Simulation summary

compound; system; functional; remark; isotropic ⁶⁹Ga hyperfine interaction A_iso [MHz]; principal value of A(⁶⁹Ga) with the smallest magnitude [MHz]; ⁶⁹Ga hyperfine coupling Ayy (intermediate-magnitude principal value) [MHz]; largest-magnitude principal value of the ⁶⁹Ga hyperfine tensor [MHz]
glassy Ga2O3; "Ga atom (neighbours O at 1.84, 1.87, 1.91 and 1.93 Å; nearest metal Ga at 2.94 Å; 1.76 Å from the defect) at an O vacancy (charge +1; the missing O was bonded to 3 Ga; nearest metals Ga at 1.7 Å, Ga at 1.8 Å, Ga at 2.1 Å, Ga at 3.1 Å and Ga at 3.1 Å)"; LAK on r2SCAN geometries; "not checked against measurements; a learned potential made the glass; the isotropic part lacks core polarization; this form is never the stable one in HSE06"; 232; 219; 219; 257
amorphous InGaZnO4; "Ga atom (neighbours O at 1.78, 1.85 and 1.87 Å; nearest metal Zn at 2.81 Å; 1.7 Å from the defect) with the most spin in its sphere at an O vacancy (charge +1; the missing O was bonded to 2 In, 1 Ga and 1 Zn; nearest metals Ga at 1.7 Å, In at 2.4 Å, Zn at 2.6 Å, In at 2.8 Å and Zn at 3.2 Å)"; HSE06 on r2SCAN geometries; "not checked against measurements; a learned potential made the glass; this method's Ga and In couplings were 30 to 70% too small in two measured radicals; the isotropic part lacks core polarization; this form is never the stable one in HSE06"; 1629; 1564; 1565; 1758